Computed values

formula  symmetry  case  functional  remark  ²⁹Si isotropic hyperfine coupling constant [MHz]  silicon-29 dipolar hyperfine coupling constant (A∥ − A<sub>iso</sub>)/2 [MHz]
diamond cubic Si  Fd-3m  interstitial C next to interstitial N, charge 0, spin 1/2, about Cs symmetry, nucleus: Si with 4 Si at 2.33 to 2.36 Å, 5.14 Å from the atom with the most spin, mean of 2 alike  DFT-HSE06  the isotropic part lacks core polarization  -14.5  -1.84